Computed values

[r²SCAN] Zn2Au2Pd3Ni (Fmmm): mean Pd–neighbor distance (12 nearest neighbors) = 2.750 Å
[GGA-PBEsol] FeCo4Pd4Pt (Pmm2): mean Pd–neighbor distance (12 nearest neighbors) = 2.629 Å